Calculated properties

Q: What does LAK on r2SCAN geometries give for a Zn atom (bonded to 5 O at 1.94 to 2.16 Å) in InGaZnO4 in the amorphous phase (defect-free, quenched sample 2) (remark: such values missed their lab check; a learned potential made the glass)?
A: The QCC C_Q for Zn-67 is -20.3 MHz.